First-principles data

Crystal, Space group, Functional, Result
MnP-type palladium monosilicide, No. 62, SCAN, DOS within ~0.2 eV of E_F 0.232 states/eV per atom
La2Pd4Pt2Al, C2/m, HSE, computed VBM–CBM gap 0.00 eV
Au2 Mg3 Y3, No. 189, SG4, computed VBM–CBM gap 0.00 eV
Co1 Mo1 Nb2, No. 123, MACE-MPA-0 (machine-learned potential), bulk modulus B 205 GPa